Calculated properties

Sn5C3Ge2 in R3m | DFT (PBEsol) | calculated bandgap energy 0.0 eV
LaAlInN3 in P3m1, #156 | PBE0@PBE | calculated bandgap energy 2.3 eV
Ti8Mo4CN3 in P-3m1, #164, under an applied pressure of 12 GPa | r2SCAN meta-GGA | calculated bandgap energy 0.0 eV
ScTaIn2 in Cmmm, #65 | DFT (PBE) | calculated bandgap energy 0.0 eV
CdZnS2 in P3m1, +4.5% biaxial strain in the (0001) plane, other dimensions held | HSE06@PBE | calculated bandgap energy 2.0 eV
MgZnAs2O7 in C2, #5, C2 ordering, 100% unlike pairs | mBJ (remark: doubtful: the cell's symmetry or starting geometry may have kept it from a lower structure) | calculated bandgap energy 4.6 eV
Pb2CaMoO6 in Fm-3m, #225 | r2SCAN meta-GGA | calculated bandgap energy 2.1 eV
cubic perovskite calcium stannate | HSE06@PBE | calculated bandgap energy 3.1 eV [observed: CaSnO3 (perovskite, Pnma): optical gap = 4.44 eV]